DFT results

Cu4Al3 (C2/m) / PET-OMAD-S (machine-learned potential) / incompressibility: 119 GPa
ZnHgCdTe$_{3}$ (Imm2) / Stillinger-Weber (force field) / incompressibility: 46 GPa
PdRbCsBr$_{6}$ (F-43m) / PET-OMAD-S+D3(BJ) (machine-learned potential) / incompressibility: 20 GPa
In5AlAs5P (Pmm2) / GGA-PBEsol / incompressibility: 59 GPa
BaSr3 (Fm-3m) / r²SCAN / incompressibility: 11 GPa
NiPdCo$_{2}$ (R-3m) / EAM (force field) / incompressibility: 164 GPa
ordered Al$_{0.75}$Ga$_{0.25}$P$_{0.5}$As$_{0.5}$ (Pm) / GGA-PBEsol / incompressibility: 79 GPa
Na5InSe4 (P21/m) / MACE-MPA-0 (machine-learned potential) / incompressibility: 21 GPa
Na2LaLuO4 (I-4m2) / GGA-PBE / incompressibility: 94 GPa
PbSn$_{2}$O$_{4}$ (P4$_{2}$/mbc) / GGA-PBEsol / incompressibility: 47 GPa
Bi$_{4}$Pt$_{4}$Gd$_{3}$La (P-43m) / SevenNet-0+D3(BJ) (machine-learned potential) / incompressibility: 90 GPa
Ga$_{4}$Ni$_{3}$ (C2/m) / SevenNet-0 (machine-learned potential) / incompressibility: 99 GPa